DFT results

- NbB2 [P-3m1], Ge substituting for Nb, 1 in 18: PBEsol density of states within about 0.4 eV of the Fermi energy 0.321 states/eV per atom
- Bi2Sb2SeTe5 [Imm2]: r²SCAN density of states within about 0.4 eV of the Fermi energy 0.540 states/eV per atom
- monoclinic MgRhZn [#6]: LDA density of states within about 0.4 eV of the Fermi energy 0.270 states/eV per atom
- orthorhombic SrAuAg [#62]: HSE06 density of states within about 0.4 eV of the Fermi energy 0.294 states/eV per atom